First-principles data

## Pd-Cu compound Pd3Cu [P63/mmc], (0001) facet, 6.7-Å-thick slab
DFT-HSE06 results
remark: doubtful: it includes the strain energy of another functional's geometry
surface energy: 1.25 J m-2